Simulation summary

1. TlCuSe (P63/mmc), on the lattice of KCuSe: DFT (PBEsol) reflectivity at 589 nm 46.56 %, real part of the complex refractive index at 589 nm 4.634, extinction coefficient κ (λ = 589 nm) 1.716, real part of the complex refractive index at 193 nm 1.291, extinction coefficient κ (λ = 193 nm) 1.938
2. monoclinic Na₂CuF₄ (P2₁/c), +1.2% (010) biaxial strain: DFT (PBEsol) net spin moment 0.1 μB per atom